Simulation summary

With r2SCAN+rVV10, we obtain for Sr on In's site in In3AlAs4 (P-43m) (an ordered alloy) a unpaired electrons (charge 0) of 1 and a unpaired electrons (charge -1) of 0.0.
Calculations on a tantalum interstitial (Ta_i) in ordered Mg0.25Zn0.75Se (P-43m) (ordered alloy) with r2SCAN meta-GGA (remark: the spin is unsure; a lower state may be missing) yield a unpaired electrons (charge +5) of 0.0, a unpaired electrons (charge +4) of 1, a unpaired electrons (charge +3) of 2, a unpaired electrons (charge +2) of 3, a unpaired electrons (charge +1) of 2 and a unpaired electrons (charge -1) of 0.0.
With r2SCAN meta-GGA, we obtain for Pt on Nb's site in B-Nb2O5 (C2/c) (remark: the spin is unsure) a unpaired electrons (charge +2) of 3, a unpaired electrons (charge +1) of 2, a unpaired electrons (charge 0) of 1, a unpaired electrons (charge -1) of 0.0, a local moment on the Pt atom (charge +2, in its PAW sphere) of 0.71 μB and a local moment on the Pt atom (charge +1, in its PAW sphere) of 0.57 μB.
With r2SCAN meta-GGA, we obtain for Bi on C's site in Si2CN4 (Aea2) (remark: the spin is unsure) a unpaired electrons (charge 0) of 1, a unpaired electrons (charge -1) of 0.0, a unpaired electrons (charge -2) of 1, a unpaired electrons (charge -3) of 0.0 and a local moment on the Bi atom (charge -2, in its PAW sphere) of 0.46 μB.
With r2SCAN meta-GGA, we obtain for a ruthenium dopant on a gallium site (Ru_Ga) in ordered Ga0.75Al0.25P (P-43m) (ordered alloy) (remark: the spin is unsure) a unpaired electrons (charge +1) of 0.0, a unpaired electrons (charge 0) of 1, a unpaired electrons (charge -2) of 3, a local moment on the Ru atom (charge 0, in its PAW sphere) of 0.49 μB and a local moment on the Ru atom (charge -2, in its PAW sphere) of 1.54 μB.
With r2SCAN meta-GGA, we obtain for a potassium dopant on a zirconium site (K_Zr) in ordered Hf0.5Zr0.5O2 (P-1) (ordered alloy) a unpaired electrons (charge -1) of 0.0, a unpaired electrons (charge -2) of 1 and a unpaired electrons (charge -3) of 0.0.
With r2SCAN+rVV10, we obtain for Sn on Te's site in Mg3CdTe4 (P-43m) (an ordered alloy) (remark: the spin is unsure) a unpaired electrons (charge +4) of 0.0, a unpaired electrons (charge +2) of 0.0, a unpaired electrons (charge 0) of 2, a unpaired electrons (charge -1) of 1, a unpaired electrons (charge -2) of 0.0 and a local moment on the Sn atom (charge 0, in its PAW sphere) of 0.57 μB.
With r2SCAN meta-GGA, we obtain for a tungsten interstitial (W_i) in bixbyite Sc2O3 (remark: the spin is unsure; a lower state may be missing) a unpaired electrons (charge +6) of 0.0, a unpaired electrons (charge +5) of 1, a unpaired electrons (charge +4) of 2, a unpaired electrons (charge +3) of 3, a unpaired electrons (charge +1) of 1 and a unpaired electrons (charge 0) of 0.0.